DFT results

cubic gallium monoarsenide (GaAs) in #216, Sn_Ga at the Ga core of the 90° Shockley partial dislocation, Burgers vector 1/6⟨112⟩, line along ⟨110⟩, glide plane (111), core structure: glide set, with the double-period reconstruction, one defect per 16.0 Å of line; DFT (r2SCAN) (remark: this method missed its lab check in Si; includes the potential of a charged line, which depends on the cell); defect–dislocation binding energy at E_F = E_V + 0.21 eV, positive for attraction 0.79 eV; defect–dislocation binding energy at E_F = E_V + 0.82 eV, positive for attraction 0.79 eV
cubic elemental silicon (Si) in #227, Zr_Si at the 90° Shockley partial, Burgers vector 1/6⟨112⟩, line along ⟨110⟩, glide plane (111), core structure: glide set, with the single-period reconstruction, one defect per 15.4 Å of line; HSE06 on r2SCAN geometries (remark: the same calculation in r2SCAN missed its lab check); defect–dislocation binding energy at E_F = E_V + 0.1 eV, positive for attraction 2.05 eV; defect–dislocation binding energy at E_F = E_V + 0.98 eV, positive for attraction 2.20 eV
Pt in Fm-3m, Cu on Pt's site at the 1/2⟨110⟩ 60° dislocation, Burgers vector 1/2⟨110⟩, line along ⟨110⟩, glide plane (111), one defect per 8.3 Å of line; DFT (PBEsol) (remark: the same calculation in r2SCAN missed its lab check in other metals); defect–dislocation binding energy, positive for attraction 0.05 eV
hexagonal aluminium nitride (AlN) in #186, interstitial O at the threading mixed (a+c) dislocation, Burgers vector 1/3⟨11-23⟩, line along [0001], glide plane (1-100), lowest core structure found, one defect per 10.0 Å of line; DFT (r2SCAN) (remark: this method missed its lab check in Si; may not be converged with the cell's size); defect–dislocation binding energy at E_F = E_V + 0.9 eV, positive for attraction 4.76 eV; defect–dislocation binding energy at E_F = E_V + 3.58 eV, positive for attraction 5.66 eV
cubic aluminium (Al) in #225, argon replacing aluminum at the 60-degree (1/2)⟨110⟩ dislocation, Burgers vector 1/2⟨110⟩, line along ⟨110⟩, glide plane (111), one defect per 8.5 Å of line; r2SCAN on PBEsol geometries (remark: this method missed its lab check); defect–dislocation binding energy, positive for attraction 1.46 eV
cubic indium monophosphide (InP) in #216, C_P at the P core of the 30° Shockley partial dislocation, Burgers vector 1/6⟨112⟩, line along ⟨110⟩, glide plane (111), core structure: glide set, with its core atoms paired along the line, one defect per 16.7 Å of line; DFT (r2SCAN) (remark: this method missed its lab check in Si; includes the potential of a charged line, which depends on the cell); defect–dislocation binding energy at E_F = E_V + 0.49 eV, positive for attraction 0.37 eV; defect–dislocation binding energy at E_F = E_V + 0.99 eV, positive for attraction 0.37 eV
GaSb in F-43m, Fe on Ga's site at the Ga core of the 90° Shockley partial, Burgers vector 1/6⟨112⟩, line along ⟨110⟩, glide plane (111), core structure: glide set, with the double-period reconstruction, one defect per 17.3 Å of line; HSE06 on r2SCAN geometries (remark: the same calculation in r2SCAN missed its lab check in Si; includes the potential of a charged line, which depends on the cell; an electronic state is unsure); defect–dislocation interaction energy at defect charge q = -1, with attraction counted as positive 0.10 eV
cubic germanium (Ge) in #227, O interstitial at the perfect screw (0°) dislocation, Burgers vector 1/2⟨110⟩, line along ⟨110⟩, core structure: glide set, reconstructed with a double period, one defect per 16.1 Å of line; dielectric-dependent r2SCAN hybrid on r2SCAN geometries (remark: the same calculation in r2SCAN missed its lab check in Si; an electronic state is unsure); defect–dislocation interaction energy at defect charge q = 0, with attraction counted as positive 1.31 eV
hexagonal carborundum (SiC) in #186, Si-site Ta at the Si-core 90° partial (Shockley type, basal plane), 4H polytype, Burgers vector 1/3⟨1-100⟩, line along ⟨11-20⟩, glide plane (0001), core structure: glide set, with the double-period reconstruction, one defect per 12.3 Å of line; DFT (r2SCAN) (remark: this method missed its lab check in Si); defect–dislocation interaction energy at defect charge q = +1, with attraction counted as positive 0.98 eV; defect–dislocation interaction energy at defect charge q = 0, with attraction counted as positive 1.55 eV
hexagonal zinc monoxide (ZnO) in #186, substitutional Cu on the Zn site at a pure-screw threading dislocation (b = c), Burgers vector [0001], line along [0001], lowest core structure found, one defect per 10.4 Å of line; HSE06 on r2SCAN geometries (remark: the same calculation in r2SCAN missed its lab check in Si); defect–dislocation interaction energy at defect charge q = 0, with attraction counted as positive 1.23 eV; defect–dislocation interaction energy at defect charge q = +1, with attraction counted as positive 2.12 eV
cubic gallium monophosphide (GaP) in #216, As substituting for Ga at the P core of the full 60° dislocation, Burgers vector 1/2⟨110⟩, line along ⟨110⟩, glide plane (111), core structure: glide set, with a 5/7 ring and a single period, one defect per 15.4 Å of line; DFT (r2SCAN) (remark: this method missed its lab check in Si); dislocation binding energy with the Fermi level at the middle of the band gap, positive if attractive, defect charge +1 in the bulk and 0 at the dislocation core 1.23 eV; defect–dislocation interaction energy at defect charge q = +2, with attraction counted as positive 1.36 eV; defect–dislocation interaction energy at defect charge q = +1, with attraction counted as positive 0.83 eV; defect–dislocation interaction energy at defect charge q = 0, with attraction counted as positive 1.17 eV
hexagonal gallium mononitride (GaN) in #186, substitutional Se on the N site at a pure-screw threading dislocation (b = c), Burgers vector [0001], line along [0001], lowest core structure found, one defect per 10.4 Å of line; DFT (r2SCAN) (remark: this method missed its lab check in Si); defect–dislocation interaction energy at defect charge q = +1, with attraction counted as positive 2.17 eV